First-principles data

A surface Ti atom (bonded to 5 O, and to Cl of the adsorbate; 0.8 Å below the adsorbate-free surface's top heavy atom; one of 3 alike) beside intact adsorbed TiCl4 on pristine anatase TiO2(101) (coverage 0.86 per nm²) was studied in r²SCAN on r²SCAN+rVV10 geometries, where its Bader charge of Ti (ground state) equals 2.28 e and its range of the initial-state Ti 2p3/2 shifts over the like atoms (highest less lowest) equals 0.24 eV.